DFT results

compound & symmetry & case & theory & remark & result \\
\hline
C2GaGeV4 & P-6m2, hexagonal & (11-20) facet, d_slab = 5.9 Å & PET-MAD-S 1.6 (machine-learned potential) & - & E_surf 2.62 J/m2 \\
Rb3Cd2Cl7 & I4/mmm & (100) surface, 7.8 Å film & r2SCAN+D4 & - & valence band maximum below the vacuum level 6.34 eV \\
tetragonal C2Ce & - & - & MS1 & doubtful: the average over energy may be far from the value at the Fermi level itself, and can even change the other way & density of states N(E) averaged over approximately EF ± 0.2 eV 1.252 states/eV per atom \\
CdHg3Te4 & Amm2, orthorhombic & indium-on-mercury substitution (InHg) (site 1 of 2), site fraction 1/12 & PET-MAD-S 1.6 (machine-learned potential) & - & substitution energy -0.77 eV \\
PdSrTe & P-6m2, hexagonal & (11-20) facet, d_slab = 4.6 Å & DFT-HSE06 & - & valence band maximum below the vacuum level 4.37 eV \\
Sc3TeSe & P21/m & - & DFT-PBEsol & - & calculated band gap 0.00 eV \\
IrSc2 & Fd-3m, cubic & hafnium-on-scandium substitution (HfSc) (6-fold site), site fraction 1/16 & DFT-HSE06 & - & density of states N(E) averaged over approximately EF ± 0.4 eV 0.639 states/eV per atom \\
Al3CoNi3 & Imm2, orthorhombic & (110) facet, d_slab = 10.5 Å & DFT-PBEsol & - & calculated band gap 0.00 eV \\
AlCdCuS3 & Cm, monoclinic & (010) facet, d_slab = 5.7 Å & DFT-r2SCAN & - & valence band maximum below the vacuum level 5.31 eV \\
AlIr4 & I4/m, tetragonal & (001) facet, d_slab = 9.6 Å & DFT (LDA) & - & vacuum work function 5.58 eV \\
LaGa3Al4O12 & Cm & - & DFT-PBEsol & - & volume per atom 11.5 A^3/atom \\
CrF6InSc & C2, monoclinic & (100) facet, d_slab = 8.7 Å & DFT-r2SCAN & - & E_surf 0.36 J/m2 \\
As2CaCu2Sr & P-3m1, trigonal & (11-20) facet, d_slab = 4.2 Å & DFT-PBEsol & - & valence band maximum below the vacuum level 3.73 eV \\
La4PdAg3 & Pmm2 & neutral Ag-on-La antisite (next to 3 Ag and 4 Pd), 32-atom cell & DFT-PBEsol & - & density of states N(E) averaged over approximately EF ± 0.4 eV 0.955 states/eV per atom \\
Ag4Au2Cu & Immm, orthorhombic & - & DFT-PBEsol & - & density of states N(E) averaged over approximately EF ± 0.4 eV 0.263 states/eV per atom; isotropic shear modulus μ (Hill approximation) 33.54 GPa; Hill Young's modulus EH 93.17 GPa; frequency of the highest optical mode at Γ in the computed cell 185.3 1/cm; Voigt-Reuss-Hill Poisson ratio ν_VRH 0.389; polycrystalline longitudinal elastic wave velocity vl 3.748 km/s \\
Al4AsGa2Sb5 & C2, monoclinic & neutral antimony-on-aluminum antisite defect (SbAl) (next to 4 Sb), 36-atom cell, chemical potentials of the pure elements & MACE-MPA-0 (machine-learned potential) & - & formation energy 1.11 eV \\
Pd6Sb3Y2 & P31m, trigonal & germanium-on-antimony substitution (GeSb), site fraction 1/9 & DFT-HSE06 & - & density of states N(E) averaged over approximately EF ± 0.4 eV 0.345 states/eV per atom \\
Ag7Pd2 & P-62m, hexagonal & neutral silver vacancy (VAg) (13-fold site), cell size N_atoms = 27 & DFT-r2SCAN & doubtful & density of states N(E) averaged over approximately EF ± 0.4 eV 0.272 states/eV per atom \\
C2SiSnZr4 & P-6m2, hexagonal & neutral carbon vacancy (VC), cell size N_atoms = 32 & DFT-PBEsol & - & density of states N(E) averaged over approximately EF ± 0.4 eV 0.439 states/eV per atom \\
InSbSeTe2 & R3m, rhombohedral & ultrathin sheet, 1-layer & PBE0@PBE & doubtful & valence band maximum below the vacuum level 5.53 eV \\
AgRhF4 & Cmmm & Pd substituting for Rh, 25% Pd & DD-r2SCANH & doubtful & calculated width of the largest electronic gap close to EF 1.103 eV \\
Al4Fe7Ga & P-3m1, trigonal & - & DFT-PBEsol & - & net spin moment 1.05 μB/atom \\
Nb3Ga2C & P4132 & V substituting for Nb, 1 in 12 & PET-MAD-S 1.6 (machine-learned potential) & - & substitution energy 0.25 eV \\
Ir & - & slab model of the (0001) surface, ≈13-Å-thick layer & DFT-PBEsol & - & vacuum work function 5.58 eV \\